Sc2SeS (R3m, rhombohedral); LDA (remark: doubtful: the average over energy may be far from the value at the Fermi level itself, and can even change the other way); N(E) within ~0.4 eV of EF 0.371 states/eV per atom
Sr2Rh4AgSn3 (P-4m2, tetragonal), Ar_i^× center, 30-atom cell; PBEsol; N(E) within ~0.4 eV of EF 0.471 states/eV per atom
PdAuBi6 (R-3, rhombohedral); optB88-vdW; N(E) within ~0.4 eV of EF 0.508 states/eV per atom
TiNbGaC (P63mc), neutral Ga vacancy, 32-atom cell; HSE06; N(E) within ~0.4 eV of EF 0.293 states/eV per atom
La2Pt3As (Fmmm); HSEsol; N(E) within ~0.4 eV of EF 0.349 states/eV per atom
Rh4Ni3Ge (I4/mmm, tetragonal); BEEF-vdW; N(E) within ~0.4 eV of EF 1.343 states/eV per atom; spin polarization around the Fermi energy -8.80 %; largest local spin magnetic moment μ_spin 0.512 Bohr magnetons
CuO (copper monoxide) (P42/mmc, tetragonal), Pb_Cu center, 1 in 16; PBEsol; N(E) within ~0.4 eV of EF 0.532 states/eV per atom
Y2IrNiZn (Imm2, orthorhombic); SOGGA; N(E) within ~0.4 eV of EF 0.641 states/eV per atom
Zr8MoWGe6 (I-42m, tetragonal); r2SCAN+rVV10; N(E) within ~0.4 eV of EF 0.538 states/eV per atom; excess enthalpy over a mechanical mixture of I4/mcm Zr4MoGe3 and I4/mcm Zr4WGe3 0.032 meV atom⁻¹
MgPdGa (Pnma, orthorhombic); LDA; N(E) within ~0.4 eV of EF 0.311 states/eV per atom
tetragonal yttrium dicarbide (I4/mmm, tetragonal); HSEsol; N(E) within ~0.4 eV of EF 0.206 states/eV per atom
RuN2 (Pnnm), C substituting for N, 12.5% C; LDA; N(E) within ~0.4 eV of EF 0.415 states/eV per atom
ZrAgSi2 (P4/nmm, tetragonal); PBEsol; N(E) within ~0.4 eV of EF 0.403 states/eV per atom
NbWIr3Co3 (Amm2, orthorhombic), Zn_Co center (site 2 of 2), 1 in 12; PBEsol; N(E) within ~0.4 eV of EF 0.700 states/eV per atom; spin polarization around the Fermi energy -1.49 %; net spin magnetic moment per cell 2.113 Bohr magnetons; largest local spin magnetic moment μ_spin 0.442 Bohr magnetons
Hf3Mn2Ir (P4/mmm, tetragonal), Mo_Hf center (next to 6 Hf and 8 Mn), 16.7% Mo; LDA (VWN); N(E) within ~0.4 eV of EF 0.565 states/eV per atom; net spin magnetic moment per cell 0.000 Bohr magnetons; largest local spin magnetic moment μ_spin 0.000 Bohr magnetons
Ti3GaCN (P-3m1, trigonal); HISS; N(E) within ~0.4 eV of EF 0.311 states/eV per atom
CrMn2Ni (Fm-3m, cubic), vanadium-on-Cr substitution, 1 in 8; PBEsol (remark: doubtful); N(E) within ~0.4 eV of EF 1.054 states/eV per atom; spin polarization around the Fermi energy -39.47 %; net spin magnetic moment per cell 33.37 Bohr magnetons; largest local spin magnetic moment μ_spin 2.426 Bohr magnetons
Sc3In5 (Cmmm, orthorhombic), V_In^× center (site 3 of 3), 32-atom cell; LDA; N(E) within ~0.4 eV of EF 0.701 states/eV per atom
BaVO2H (P4/mmm, tetragonal), v_Ba^× center, 30-atom cell; r2SCAN+D3(BJ)-ATM; N(E) within ~0.4 eV of EF 0.307 states/eV per atom; spin polarization around the Fermi energy 99.84 %; net spin magnetic moment per cell 10 Bohr magnetons; largest local spin magnetic moment μ_spin 1.417 Bohr magnetons
Pd3Au8 (C2/m, monoclinic), Hg_Au center (site 3 of 4), 1 in 24; r2SCAN+SOC; N(E) within ~0.4 eV of EF 0.311 states/eV per atom
Mg4ScZn5 (P4/mmm); r2SCAN (remark: doubtful); N(E) within ~0.4 eV of EF 0.371 states/eV per atom
RhCoAl2 (Fm-3m, cubic), Ga_Co center, 1 in 8; HSE06; N(E) within ~0.4 eV of EF 0.312 states/eV per atom
NiCu2Al4 (I4/mmm, tetragonal), Ni_Al^× center, 28-atom cell; optB88-vdW; N(E) within ~0.4 eV of EF 0.325 states/eV per atom
AuF2 (gold(II) fluoride) (Cmce, orthorhombic); optB88-vdW (remark: doubtful: the cell isn't fully relaxed); N(E) within ~0.4 eV of EF 0.457 states/eV per atom